{"compound": "amorphous Si3N4 film surface with NH2 and NH site densities of 4.3 and 4.3 nm⁻², respectively", "system": "reaction N-H* + Ru(PhEt)(Et-chd) → N-Ru(PhEt)(Et-chd·H)* (Ru(PhEt)(Et-chd) = (1-ethyl-1,4-cyclohexadiene)(ethylbenzene)ruthenium), 1.16 nm² supercell", "method": "optB88-vdW//r2SCAN+rVV10", "remark": "r2SCAN+rVV10 missed its lab check on barriers; a lower path may exist; its edge-sharing tetrahedra may be unusually reactive; one patch of a glass that a learned potential made; the slab has a lower form", "energy of the transition state with respect to the separated reactants [eV]": 0.44}
{"compound": "bare copper(111)", "system": "reaction [C6H6N]* + HfCpCl3 → Cl* + [C6H6N]Hf(C5H5)Cl2 (HfCpCl3 = trichloro(cyclopentadienyl)hafnium) at a full inhibitor layer of aniline (bound by aniline → C6H6N* + ½ H2; 5.4 per nm²), less one molecule per cell,, 1.48 nm² supercell", "method": "rev-vdW-DF2//r2SCAN+rVV10", "remark": "not checked against measurements; a lower path may exist", "energy of the transition state with respect to the separated reactants [eV]": 2.31, "Ea from the adsorbed state [eV]": 2.83}
{"compound": "amorphous SiO2 with 4.1 OH per nm²", "system": "reaction O-H* + Hf(NMe2)4 → O-Hf(NMe2)3* + HNMe2 (Hf(NMe2)4 = tetrakis(dimethylamido)hafnium) at a full inhibitor layer of butylphosphonic acid (bound by BuPO3H2 + OH* → PC4H10O3* + H2O; 3.4 per nm²), 1.45 nm² cell", "method": "ωB97M-V//r2SCAN+rVV10", "remark": "not checked against measurements; from a constrained structure, not a true saddle; one patch of a glass that a learned potential made; the slab has a lower form", "energy of the transition state with respect to the separated reactants [eV]": 3.51, "Ea from the adsorbed state [eV]": 4.41}
{"compound": "bare ruthenium(0001)", "system": "reaction [C2H5O]* + Hf(MeCp)2Me(OMe) → Me* + [C2H5O]Hf(MeCp)2(OMe) (Hf(MeCp)2Me(OMe) = methoxo(methyl)bis(methylcyclopentadienyl)hafnium) at a full inhibitor layer of ethanol (bound by EtOH → C2H5O* + ½ H2; 5.7 per nm²), less one molecule per cell,, 1.57 nm² supercell", "method": "r2SCAN+rVV10", "remark": "not checked against measurements; an unconfirmed saddle", "energy of the transition state with respect to the separated reactants [eV]": 0.69, "Ea from the adsorbed state [eV]": 1.39}
{"compound": "bare TiN(100)", "system": "reaction [C2F3O2]* + Ru(tmm)(CO)3 → [C2F3O2]Ru(tmm)(CO)2* + CO (Ru(tmm)(CO)3 = tricarbonyl(trimethylenemethane)ruthenium) at a full inhibitor layer of CF3COOH (bound by CF3COOH → C2O2F3* + ½ H2; 5.6 per nm²), less one molecule per cell,, 1.78 nm² cell", "method": "r2SCAN+rVV10", "remark": "not checked against measurements; from a constrained structure, not a true saddle", "energy of the transition state with respect to the separated reactants [eV]": 4.52}
{"compound": "a-HfO2 with an OH site density of 6.7 sites/nm²", "system": "reaction MoCl5 → MoCl4* + Cl*, 1.19 nm² supercell", "method": "ωB97M-V//r2SCAN+rVV10", "remark": "r2SCAN+rVV10 missed its lab check on barriers; one patch of a glass that a learned potential made; other bonds change too", "energy of the transition state with respect to the separated reactants [eV]": -2.74}
{"compound": "bare W(110)", "system": "reaction HfCp(NMe2)3 → Hf(C5H5)(NMe2)2* + NMe2* (HfCp(NMe2)3 = (cyclopentadienyl)tris(dimethylamido)hafnium) at a full inhibitor layer of ethanol (bound by EtOH → C2H5O* + ½ H2; 6.7 per nm²), 1.48 nm² cell", "method": "optB88-vdW//r2SCAN+rVV10", "remark": "not checked against measurements; from a constrained structure, not a true saddle; the inhibitors move aside, over an unknown barrier", "energy of the transition state with respect to the separated reactants [eV]": 4.47, "Ea from the adsorbed state [eV]": 5.44, "inhibitor-induced shift in transition-state energy (inhibited minus uninhibited surface, each at its best site) [eV]": 6.71}
{"compound": "a-Al2O3 with an OH site density of 7.2 sites/nm²", "system": "reaction Mo(cht)(CO)3 → Mo(cht)(CO)2* + CO (Mo(cht)(CO)3 = tricarbonyl(cycloheptatriene)molybdenum) at a full inhibitor layer of aniline (bound by aniline + OH* → C6H6N* + H2O; 4.5 per nm²), less one molecule per cell,, 1.11 nm² supercell", "method": "rev-vdW-DF2//r2SCAN+rVV10", "remark": "not checked against measurements; from a constrained structure, not a true saddle; one patch of a glass that a learned potential made; the slab has a lower form", "energy of the transition state with respect to the separated reactants [eV]": 4.34, "Ea from the adsorbed state [eV]": 4.94, "inhibitor-induced shift in transition-state energy (inhibited minus uninhibited surface, each at its best site) [eV]": 3.91}
{"compound": "Mo(110), with half a layer of O in threefold hollows (2×1)", "system": "reaction RuO4 → RuO3* + O*, 1.12 nm² cell", "method": "RPBE//r2SCAN+rVV10", "remark": "r2SCAN+rVV10 missed its lab check on barriers; a higher saddle may lie on the way; other bonds change too", "energy of the transition state with respect to the separated reactants [eV]": -4.12}